Calculated properties

Calculations on PbSi3C2Ge2 (No. 156) with DFT-LDA yield a density of states N(E) averaged over approximately E_F ± 0.4 eV of 0.255 states/eV per atom.
Calculations on VFeNiSi (No. 119) (at 16 GPa) with GGA-PBE yield a density of states N(E) averaged over approximately E_F ± 0.4 eV of 0.997 states/eV per atom and a maximum site-projected spin moment of 0.923 Bohr magnetons.
Calculations on YScCo2Ga10 (Pmmm) with GGA-PBEsol yield a density of states N(E) averaged over approximately E_F ± 0.4 eV of 0.297 states/eV per atom.
With AM05, we obtain for Ta4Co7Cu (C2/m) (-0.5% biaxial strain in the (100) plane) a density of states N(E) averaged over approximately E_F ± 0.4 eV of 1.334 states/eV per atom, a ΔE vs. the undeformed cell of 1.030 meV/atom and an average in-plane normal stress (+ tensile, − compressive) of -2.831 GPa.
With vdW-DF-C09, we obtain for Ta2NbCN2 (No. 44) (-1% biaxial strain in the (001) plane) a density of states N(E) averaged over approximately E_F ± 0.4 eV of 0.237 states/eV per atom.
Calculations on AlInB2Sb4 (P-4m2) with r²SCAN yield a density of states N(E) averaged over approximately E_F ± 0.4 eV of 0.095 states/eV per atom.
Calculations on Mn6PtNi5 (No. 10) (-3.6% biaxial strain in the (010) plane) with GGA-PBEsol yield a density of states N(E) averaged over approximately E_F ± 0.4 eV of 0.724 states/eV per atom, a spin polarisation near the Fermi level of -29.49 % and a maximum site-projected spin moment of 3.521 Bohr magnetons.
Calculations on Sr4Cd4Pb3Te3 (Cm) (-1.5% biaxial strain in the (001) plane) with GGA-PBE yield a density of states N(E) averaged over approximately E_F ± 0.4 eV of 0.310 states/eV per atom, a ΔE vs. the undeformed cell of 1.948 meV/atom and an average in-plane normal stress (+ tensile, − compressive) of -0.604 GPa.
Calculations on Ga3B3N4As2 (No. 156) (on the lattice of Ga3B3N4P2) with rev-vdW-DF2 yield a density of states N(E) averaged over approximately E_F ± 0.4 eV of 0.317 states/eV per atom.
Calculations on YFe4Al8 (No. 139) (-1.6% biaxial strain in the (001) plane) with GGA-PBEsol yield a density of states N(E) averaged over approximately E_F ± 0.4 eV of 0.578 states/eV per atom, a spin polarisation near the Fermi level of -23.97 %, a maximum site-projected spin moment of 1.284 Bohr magnetons and an average in-plane normal stress (+ tensile, − compressive) of -5.317 GPa.
With WC, we obtain for CdNi2O4 (No. 227) (no spin) (remark: doubtful) a density of states N(E) averaged over approximately E_F ± 0.4 eV of 0.788 states/eV per atom.
Calculations on PtSn3P2 (No. 1) (-2.4% biaxial strain in the (001) plane, other dimensions held) with GGA-PBE yield a density of states N(E) averaged over approximately E_F ± 0.4 eV of 0.136 states/eV per atom.
With PW91, we obtain for AuCuSn2 (R-3) a density of states N(E) averaged over approximately E_F ± 0.4 eV of 0.351 states/eV per atom.
With GGA-PBEsol, we obtain for HfZr2NbO8 (No. 115) (remark: doubtful) a density of states N(E) averaged over approximately E_F ± 0.4 eV of 0.251 states/eV per atom.
With GGA-PBEsol, we obtain for Pt10HgPbSi2 (Pmmm) (-1.5% biaxial strain in the (100) plane, other dimensions held) a density of states N(E) averaged over approximately E_F ± 0.4 eV of 0.428 states/eV per atom, a ΔE vs. the undeformed cell of 10.97 meV/atom and an average in-plane normal stress (+ tensile, − compressive) of -7.560 GPa.
With GGA-PBE, we obtain for NiS (Cmc21) a density of states N(E) averaged over approximately E_F ± 0.4 eV of 0.991 states/eV per atom.
With GGA-PBE, we obtain for La2Ni8AlGa (No. 187) (+2.25% shear strain between [1-100] and [0001]) a density of states N(E) averaged over approximately E_F ± 0.4 eV of 0.672 states/eV per atom.
Calculations on Ni8GeSi7 (No. 6) with GGA-PBE yield a density of states N(E) averaged over approximately E_F ± 0.4 eV of 0.291 states/eV per atom.
Calculations on LaPdFeGe2 (No. 22) (-2.4% biaxial strain in the (001) plane) with r²SCAN yield a density of states N(E) averaged over approximately E_F ± 0.4 eV of 0.552 states/eV per atom and a maximum site-projected spin moment of 2.794 Bohr magnetons.
Calculations on Zr3TiN2 (No. 6) (+2.4% biaxial strain in the (010) plane) with r²SCAN yield a density of states N(E) averaged over approximately E_F ± 0.4 eV of 0.482 states/eV per atom.
Calculations on Ge8Si7C (No. 8) (at 6 GPa) with GGA-PBE yield a density of states N(E) averaged over approximately E_F ± 0.4 eV of 0.077 states/eV per atom.
Calculations on Cr7MoN8 (No. 8) (+1.5% biaxial strain in the (001) plane) with DFT-LDA (remark: doubtful) yield a density of states N(E) averaged over approximately E_F ± 0.4 eV of 0.617 states/eV per atom.
With GGA-PBE, we obtain for HfZr2Ni3 (Amm2) (+3.6% uniaxial strain along [100]) a density of states N(E) averaged over approximately E_F ± 0.4 eV of 0.804 states/eV per atom, a ΔE vs. the undeformed cell of 6.811 meV/atom and a σ (uniaxial, tension positive) of 3.487 GPa.
Calculations on MoSTe (No. 156) (+1.6% biaxial strain in the (0001) plane) with PBE+D3(BJ) yield a density of states N(E) averaged over approximately E_F ± 0.4 eV of 0.111 states/eV per atom, a ΔE vs. the undeformed cell of 6.299 meV/atom and an average in-plane normal stress (+ tensile, − compressive) of 3.175 GPa.
Calculations on NbSiC2 (P3m1) (-1.2% uniaxial strain along [0001]) with GGA-PBEsol yield a density of states N(E) averaged over approximately E_F ± 0.4 eV of 0.218 states/eV per atom, a ΔE vs. the undeformed cell of 2.145 meV/atom and a σ (uniaxial, tension positive) of -4.471 GPa.
With GGA-PBE, we obtain for TaMnB4 (P63mc) (no spin) a density of states N(E) averaged over approximately E_F ± 0.4 eV of 0.524 states/eV per atom.
Calculations on NiAs-type TiS with GGA-PBE yield a density of states N(E) averaged over approximately E_F ± 0.4 eV of 0.565 states/eV per atom.
Calculations on Nb4CN3 (P-6m2) with GGA-PBEsol yield a density of states N(E) averaged over approximately E_F ± 0.4 eV of 0.356 states/eV per atom and a total-energy difference E − E(ordered Fmm2) of 1.389 meV/atom.
Calculations on CoNiSi4 (R-3m) (+2% biaxial strain in the (10-10) plane, other dimensions held) with GGA-PBEsol yield a density of states N(E) averaged over approximately E_F ± 0.4 eV of 0.227 states/eV per atom, a ΔE vs. the undeformed cell of 12.66 meV/atom and an average in-plane normal stress (+ tensile, − compressive) of 7.635 GPa.
With GGA-PBEsol, we obtain for rhombohedral Sb (No. 166) (remark: doubtful: the k-mesh, or the interpolation on it, may be too coarse) a density of states N(E) averaged over approximately E_F ± 0.4 eV of 0.198 states/eV per atom.
With WC, we obtain for NbTi2SnO8 (No. 44) (remark: doubtful) a density of states N(E) averaged over approximately E_F ± 0.4 eV of 0.314 states/eV per atom.
With r2SCAN+rVV10, we obtain for ReW3Se4Te4 (No. 156) a density of states N(E) averaged over approximately E_F ± 0.4 eV of 0.167 states/eV per atom and a spin polarisation near the Fermi level of 59.62 %.